First-principles data

formula, system, functional, remark, desorption energy [eV]
otherwise clean GaP(001)-2×4 with mixed dimers, "reaction Cl* → Cl(g) (desorption of a radical) at a surface Ga atom, a neighbouring P bears nothing, 2.36 nm² cell", HSE06-D3(BJ)//r²SCAN+rVV10, not checked against measurements, 2.74